DFT results

tetragonal WGe2 [No. 139], (110) in-plane biaxial strain of -2.4% by r²SCAN -> strain normal to the (110) plane 0.836 %
tetragonal CdPb4Se5 [No. 139], (110) in-plane biaxial strain of +1% by HSE06 -> strain normal to the (110) plane -0.167 %
tetragonal HfZrPt2Pd4 [No. 123], (110) in-plane biaxial strain of -0.8% by r²SCAN -> strain normal to the (110) plane 0.815 %
Ag7Cu [P4/mmm], +1% biaxial strain in the (110) plane by r²SCAN -> strain normal to the (110) plane -1.427 %